Simulation summary

* V2Al in Cmcm, +3% biaxial strain in the (010) plane, other dimensions held: DFT-r2SCAN (remark: without LO-TO splitting) highest zone-center phonon frequency 358 cm-1